Föppl-structure lithium peroxide, Ca-on-Li substitution (site 1 of 2), 1 in every 36 substituted / optB88-vdW (remark: doubtful: it includes the strain energy of another functional's geometry) / substitution energy -0.52 eV